Computed values

Q: What does r²SCAN give for D03 Fe3Ni?
A: The calculated bandgap energy is 0.0 eV.

Q: What does HSE06@PBE give for the (10-10) surface of WZ GaAs (10.4 Å thick film)?
A: The calculated bandgap energy is 1.6 eV.
In experiments on GaAs (phase not stated), the band gap is 1.42 eV (approximate, undoped).